At the r²SCAN+rVV10 level, a surface W atom (bonded to 10 W, and to N of the adsorbate; 0.1 Å above the adsorbate-free surface's top heavy atom) beside intact adsorbed NEt3 on uncovered (110) face of tungsten (coverage 0.88 per nm²) shows a smallest bond length d(W–W) of 2.74 angstrom, a W-W bond length (max) of 3.20 angstrom and a d(W–N_ads) of 2.49 angstrom.